First-principles data

## Ba2NiGe2P5 in C2/m
DFT-r2SCAN results
enthalpy of formation: -0.58 eV/atom

## Cd4AlPTe4 in P21
r2SCAN+rVV10 results
computed electronic band gap: 1.33 eV

## ScVO3 in R-3, (2-1-13) surface
DFT-r2SCAN results
surface energy per unit area: 1.54 J m-2

## Mn2CoAl(100) surface in F-43m
DFT-r2SCAN results
surface energy per unit area: 2.22 J m-2

## CaC2As2 in Pm
DFT-r2SCAN results
atomic volume: 17.8 Å3/atom

## CoTi2WN5 in Cm
DFT-HSE06 results
atomic volume: 10.1 Å3/atom

## Ca3Bi2O(021) surface in Cmcm
r2SCAN+rVV10 results
surface energy per unit area: 0.74 J m-2

## Ga2TeSe2 in I41md
DFT-HSE06 results
computed E_g^dir: 2.66 eV
bandgap calculated with spin–orbit coupling (SOC): 2.33 eV

## Li2Ca9Ni2Pd5N4 in Pmm2, double counting: fixed, bands: pbesol, kelvin: 600
PBEsol+DMFT at 600 K with a fixed double counting, paramagnetic results
band gap of the paramagnetic state from DMFT: 0.0 eV
DMFT mass renormalization: 2.01
DMFT Sommerfeld coefficient C_el/T per formula unit: 64.1 mJ/(mol K²)
maximum persistent local magnetic moment along one axis in the paramagnetic state (DMFT): 0.46 μB
maximum instantaneous local moment along a single axis (DMFT): 1.08 μB

## Sr3ZrO5 in Pmc21
DFT-r2SCAN results
enthalpy of formation: -3.26 eV/atom

## Ti5VCrBi in Pmm2
DFT-r2SCAN results
maximum local magnetic moment: 2.91 μB
μ_0M: 0.00 T
magnitude of the spin polarization at the Fermi level: 0.00 %

## SnMoSe5 in P1
r2SCAN+rVV10 results
computed E_g^dir: 0.19 eV

## Cr2InAs3 in Pmn21
r2SCAN+rVV10 results
enthalpy of formation: -0.30 eV/atom

## Mg3Si4(BF4)6F16 in C2
DFT-r2SCAN results
crystallographic density D_x: 2.29 g/cm^3
energy relative to the most stable decomposition products: 6 meV atom⁻¹
cohesive energy E_c: 5.13 eV/atom

## Fe2Co4AlGe in R-3m, (01-15) surface
DFT-r2SCAN results
electron work function: 4.39 eV

## AlPO4 in P1
DFT-r2SCAN results
rigidity modulus: 34 GPa
Young's modulus: 79 GPa
expt.: AlPO4 (α-quartz type, P3121): shear modulus = 33.02 GPa (298 K, Hill average from single-crystal constants, ultrasonic pulse)

## BaAgZnO3 in Pmm2
DFT-r2SCAN results
net spin moment: 0.00 μB per atom

## Cu3WO5 in Cm
r2SCAN+U results
remark: the magnetic order is undecided
net spin moment: 0.05 μB per atom

## La2TiVO6 in C2/m, (111) surface
DFT-r2SCAN results
ionization potential: 3.18 eV

## Cr7Ge in I4/mmm
DFT-r2SCAN results
crystallographic density D_x: 6.96 g/cm^3
energy relative to the most stable decomposition products: 20 meV atom⁻¹
cohesive energy E_c: 3.52 eV/atom
density of states at the Fermi level: 0.46 per eV per atom

## NaCe2Cl6 in P42/m
r2SCAN+U results
altermagnetic (AM) stabilisation energy ΔE = min(E_non-AM) − min(E_AM): -0.4 meV per magnetic atom

## VPdAs in P-62m, double counting: fixed, bands: r2scan, kelvin: 600
r2SCAN+DMFT at 600 K with a fixed double counting, paramagnetic results
band gap of the paramagnetic state from DMFT: 0.0 eV
maximum persistent local magnetic moment along one axis in the paramagnetic state (DMFT): 1.35 μB
maximum instantaneous local moment along a single axis (DMFT): 2.30 μB

## CdFe2SnO6 in Pbcm, (100) surface
r2SCAN+U results
ionization potential: 5.22 eV

## ZnMnSn2N4 in I-4
r2SCAN+rVV10 results
net spin moment: 0.00 μB per atom